Simulation summary

Task: estimate the B3LYP-D4/C-PCM result for the reaction in which water breaks the Si-H bond of aqueous SiH3-H (3 further explicit waters, in pure water, direct path with no adduct) (remark: this method missed its lab check).
Answer: Gibbs free energy increase at 25 °C between the two points that define the ωB97M-V barrier 142.1 kJ/mol

Q: What does B3LYP-D4/C-PCM give for the aqueous-phase reaction of HF with the cyclic silicon nitride cluster Si(NH2)2NH(SiH2NH)2 that breaks the Si–N bond of Si(NH2)2-NH (3 further explicit waters, etchant at 1 mol/L, associative path) (remark: this method missed its lab check; probably overstates the barrier, as another protonated group would leave first; ωB97M-V's Si-N barriers are far below those from measured etch rates)?
A: The Gibbs free energy increase at 25 °C between the two points that define the ωB97M-V barrier is 35.7 kJ/mol.

Q: What does B3LYP-D4/C-PCM give for the aqueous cleavage of the Hf-O bond of Hf(OH)3-OTi(OH)3 (a cluster model of doped or mixed HfO2) by acid hydrolysis with H3O⁺ (3 further explicit waters, etchant at 1 mol/L, hydrolysis) (remark: this method missed its lab check; the metal has fewer neighbors than in many solids, so may react far more easily than its film; the metal may hold too few waters; ωB97M-V's barriers on metals are below measured ones; forms with a further bridge, which can be much lower, were left out)?
A: The Gibbs free energy increase at 25 °C between the two points that define the ωB97M-V barrier is 66.1 kJ/mol.

Q: What does B3LYP-D4/C-PCM give for Si–C scission (cluster: Si(OH)3-CH3, model for: low-k OSG, etchant: aq. HF2⁻) (3 further explicit waters, etchant at 1 mol/L, associative path) (remark: this method missed its lab check; B3LYP-D4 and ωB97M-V disagree, so the saddle may be misplaced)?
A: The Gibbs free energy increase at 25 °C between the two points that define the ωB97M-V barrier is 179.7 kJ/mol.

Q: What does B3LYP-D4/C-PCM give for the aqueous cleavage of the Si-H bond of Si(GeH3)2(OH)-H (a cluster model of SiGe) by water (3 further explicit waters, in pure water, associative path) (remark: this method missed its lab check)?
A: The Gibbs free energy increase at 25 °C between the two points that define the ωB97M-V barrier is 111.6 kJ/mol.

Task: estimate the B3LYP-D4/C-PCM result for the aqueous oxidation of the Si-Si bond of Si(GeH3)(SiH3)(OH)-SiH3 (a cluster model of SiGe) by peracetic acid (3 further explicit waters, etchant at 1 mol/L, multistep oxidation) (remark: this method missed its lab check).
Answer: Gibbs free energy increase at 25 °C between the two points that define the ωB97M-V barrier 79.2 kJ/mol

Task: estimate the B3LYP-D4/C-PCM result for acid hydrolysis of the Ge–Si bond in the SiGe cluster model GeH2(SiH3)-SiH3 by aqueous H3O⁺ (3 further explicit waters, etchant at 1 mol/L, direct path with no adduct) (remark: this method missed its lab check; ωB97M-V's barriers for Ge and SiGe are far above those from measured etch rates).
Answer: Gibbs free energy increase at 25 °C between the two points that define the ωB97M-V barrier 207.1 kJ/mol

Q: What does B3LYP-D4/C-PCM give for Si-Si bond scission (Si cluster model: SiH2(SiH3)-SiH3, etchant: HF + H3O⁺, solvent: water) (3 further explicit waters, etchant at 1 mol/L, its parts already together, direct path with no adduct) (remark: this method missed its lab check)?
A: The Gibbs free energy increase at 25 °C between the two points that define the ωB97M-V barrier is 157.6 kJ/mol.

Task: estimate the B3LYP-D4/C-PCM result for the reaction of HCl with the yttrium silicate model compound Y(OH)2(H2O)-OSi(OH)3 to break the Y–O bond under aqueous conditions (3 further explicit waters, etchant at 1 mol/L, its parts already together, a path on which the metal first binds the new group) (remark: this method missed its lab check; the metal has fewer neighbors than in many solids, so may react far more easily than its film; the metal may hold too few waters; ωB97M-V's barriers on metals are below measured ones; forms with a further bridge, which can be much lower, were left out).
Answer: Gibbs free energy increase at 25 °C between the two points that define the ωB97M-V barrier 40.6 kJ/mol

Task: estimate the B3LYP-D4/C-PCM result for the aqueous cleavage of the Si-O bond of Si(OSi(OH)3)2F-OSi(OH)3 (a cluster model of SiO2) by water (helped by H3PO4) (3 further explicit waters, etchant at 1 mol/L, associative path) (remark: this method missed its lab check).
Answer: Gibbs free energy increase at 25 °C between the two points that define the ωB97M-V barrier 44.0 kJ/mol

Task: estimate the B3LYP-D4/C-PCM result for the aqueous oxidation of the Si-Si bond of SiH2(OH)-SiH2PH2 (a cluster model of phosphorus-doped silicon) by peracetic acid (3 further explicit waters, etchant at 1 mol/L, multistep oxidation) (remark: this method missed its lab check).
Answer: Gibbs free energy increase at 25 °C between the two points that define the ωB97M-V barrier 74.9 kJ/mol

Q: What does B3LYP-D4/C-PCM give for the aqueous cleavage of the Ta-O bond of TaO(OH)2-OTaO(OH)2 (a cluster model of Ta2O5) by HF2⁻ with NH4⁺ (3 further explicit waters, etchant at 1 mol/L, its parts already together, a path on which the metal first binds the new group) (remark: this method missed its lab check; rough, as its top isn't a saddle; the metal has fewer neighbors than in many solids, so may react far more easily than its film; the metal may hold too few waters; ωB97M-V's barriers on metals are below measured ones; forms with a further bridge, which can be much lower, were left out)?
A: The Gibbs free energy increase at 25 °C between the two points that define the ωB97M-V barrier is 57.9 kJ/mol.

Q: What does B3LYP-D4/C-PCM give for the reaction in which water breaks the Si-H bond of aqueous SiH2F-H (3 further explicit waters, in pure water, associative path) (remark: this method missed its lab check)?
A: The Gibbs free energy increase at 25 °C between the two points that define the ωB97M-V barrier is 80.1 kJ/mol.

Task: estimate the B3LYP-D4/C-PCM result for the aqueous cleavage of the Si-O bond of Si(OH)-O at a corner of the prism Si6O9, on the edge between its two triangles, whose other corners bear H (a cluster model of SiO2) by HF2⁻ (3 further explicit waters, etchant at 1 mol/L, associative path) (remark: this method missed its lab check).
Answer: Gibbs free energy increase at 25 °C between the two points that define the ωB97M-V barrier 65.1 kJ/mol

Q: What does B3LYP-D4/C-PCM give for the aqueous-phase breaking of the Si-H bond of Si(OH)2F-H by the F⁻ ion (3 further explicit waters, etchant at 1 mol/L, associative path) (remark: this method missed its lab check)?
A: The Gibbs free energy increase at 25 °C between the two points that define the ωB97M-V barrier is 82.5 kJ/mol.

Task: estimate the B3LYP-D4/C-PCM result for the oxidative attack of aqueous HO2⁻ on the Ge–Sn bond of the Ge(OH)3–SnH3 cluster model of GeSn (3 further explicit waters, etchant at 1 mol/L, multistep oxidation) (remark: this method missed its lab check).
Answer: Gibbs free energy increase at 25 °C between the two points that define the ωB97M-V barrier 49.2 kJ/mol

Task: estimate the B3LYP-D4/C-PCM result for the aqueous cleavage of the Si-N bond of Si(NH2)-NH at a corner of the cage Si4(NH)6, whose other corners bear H (a cluster model of silicon nitride) by HF2⁻ (3 further explicit waters, etchant at 1 mol/L, associative path) (remark: this method missed its lab check; ωB97M-V's Si-N barriers are far below those from measured etch rates).
Answer: Gibbs free energy increase at 25 °C between the two points that define the ωB97M-V barrier 33.8 kJ/mol

Q: What does B3LYP-D4/C-PCM give for NH2O⁻-mediated Si–O bond scission in the SiO2 model cluster Si(OSiH3)2F-OSiH3 in water (3 further explicit waters, etchant at 1 mol/L, associative path) (remark: this method missed its lab check)?
A: The Gibbs free energy increase at 25 °C between the two points that define the ωB97M-V barrier is 63.9 kJ/mol.

Task: estimate the B3LYP-D4/C-PCM result for the aqueous oxidation of the Ge-Si bond of GeH2(SiH3)-SiH3 (a cluster model of SiGe) by ClO⁻ (3 further explicit waters, etchant at 1 mol/L, one-step oxidation) (remark: this method missed its lab check; ωB97M-V's barriers for Ge and SiGe are far above those from measured etch rates).
Answer: Gibbs free energy increase at 25 °C between the two points that define the ωB97M-V barrier 56.1 kJ/mol

Task: estimate the B3LYP-D4/C-PCM result for acid hydrolysis of the Si–N bond in the SiBN cluster model Si(NH2)3-NHBH2 by aqueous H3O⁺ (3 further explicit waters, etchant at 1 mol/L, associative path) (remark: this method missed its lab check; probably overstates the barrier, as another protonated group would leave first; ωB97M-V's Si-N barriers are far below those from measured etch rates).
Answer: Gibbs free energy increase at 25 °C between the two points that define the ωB97M-V barrier 116.9 kJ/mol

Task: estimate the B3LYP-D4/C-PCM result for aqueous-phase oxidative attack of HOCl on the Ge–Ge bond of a Ge(GeH3)(OH)2-GeH3 cluster representing germanium (3 further explicit waters, etchant at 1 mol/L, multistep oxidation) (remark: this method missed its lab check; B3LYP-D4 and ωB97M-V disagree, so the saddle may be misplaced; ωB97M-V's barriers for Ge and SiGe are far above those from measured etch rates).
Answer: Gibbs free energy increase at 25 °C between the two points that define the ωB97M-V barrier 66.5 kJ/mol

Q: What does B3LYP-D4/C-PCM give for the aqueous cleavage of the Ge-Si bond of GeH(SiH3)(OH)-SiH3 (a cluster model of SiGe) by HF (3 further explicit waters, etchant at 1 mol/L, associative path) (remark: this method missed its lab check; ωB97M-V's barriers for Ge and SiGe are far above those from measured etch rates)?
A: The Gibbs free energy increase at 25 °C between the two points that define the ωB97M-V barrier is 162.7 kJ/mol.

Q: What does B3LYP-D4/C-PCM give for aqueous Ga-Sb scission with HBr as the etching species (Ga(OH)2(H2O)-SbH2 cluster for GaSb) (3 further explicit waters, etchant at 1 mol/L, its parts already together, direct path with no adduct) (remark: this method missed its lab check; a lower path may exist; the metal has fewer neighbors than in many solids, so may react far more easily than its film; the metal may hold too few waters; ωB97M-V's barriers on metals are below measured ones)?
A: The Gibbs free energy increase at 25 °C between the two points that define the ωB97M-V barrier is 81.7 kJ/mol.

Task: estimate the B3LYP-D4/C-PCM result for Si(OH)3-SiH3 + H2O (aqueous Si–Si cleavage assisted by H2NCH2CH2NH2, Si cluster model) (3 further explicit waters, etchant at 1 mol/L, associative path) (remark: this method missed its lab check).
Answer: Gibbs free energy increase at 25 °C between the two points that define the ωB97M-V barrier 66.5 kJ/mol